{"formula": "monoclinic Sr2RhRuO6", "sg": "C2/m, no. 12", "xc": "r²SCAN", "volume [Å³/atom]": 12.8}
{"formula": "tetragonal HfPd5Si", "sg": "P4/mmm, no. 123", "xc": "r²SCAN", "absorption of a small sphere in water (400 to 700 nm) [μm²/μm³]": 10, "absorption of a small sphere in water (700 to 1350 nm) [μm²/μm³]": 2.7}
{"formula": "Cs3Rb2NaCl6", "sg": "C2/m", "xc": "r2SCAN+rVV10", "mean Bader basin volume (Cs) [Å³]": 39.0, "mean Bader basin volume (Rb) [Å³]": 28.4, "mean Bader basin volume (Na) [Å³]": 10.6, "mean Bader basin volume (Cl) [Å³]": 39.1}
{"formula": "monoclinic YSe2Cl2", "sg": "C2/m, no. 12", "xc": "r2SCAN+rVV10", "volume [Å³/atom]": 29.8}